Calculated properties

formula; case; theory; remark; result
ion-pair production of [AlCl3]⁺ and [AlCl3]⁻ from Al2Cl6 by electron impact in the gas phase; -; B2GP-PLYP-D3(BJ)//ωB97X-D3(BJ); not checked against measurements; thermochemical reaction threshold ΔE(0 K) 11.45 eV
decomposition of adsorbed Ir(CH2CHCH2)(CO) to adsorbed Ir(CH2CHCH2) and adsorbed CO on the Ir(111) surface; -; RPBE//rev-vdW-DF2; this method puts whole depositions too far uphill; reaction energy at infinite separation of the adsorbed species -0.32 eV
the gas-phase dissociative electron attachment e⁻ + ZrMeF → ZrMe⁻ + F; -; r2SCAN-D4//ωB97X-D3(BJ); "not checked against measurements; a ground state's spin is unsure"; thermochemical reaction threshold ΔE(0 K) 6.12 eV
amorphous SiO2 surface with 4.1 OH groups per nm²; "band of the bend of OH bonded to Si (mixed with the Si-O stretch of OH bonded to Si; motion of the slab's own bonds; the 4th highest in wavenumber of 4 such; 3 modes per cell), 1.5 nm² surface cell"; GGA-PBEsol; "not checked against measurements; one small patch, and a learned potential made the glass; less sure, as it couples to atoms that were held"; IR intensity per cell with the field normal to the surface 110 km/mol